First-principles data

Formula & Space group & System & Method & Calculated Eg [eV] \\
\hline
(010)-oriented Mg2Cd2S3Se surface & Cm & 10.3 Å film & r²SCAN & 2.71 \\
Mg2Pb3S3Se2 & R-3m & (11-20) surface, 8.0 Å film & EV93 & 2.23 \\
PbSnSSe & Cm & - & HSE06 & 1.33 \\
chromium silver sulfide (Cr2AgS4) & C2/m & (001) facet, 5.3 Å film & HSE06 & 0.00 \\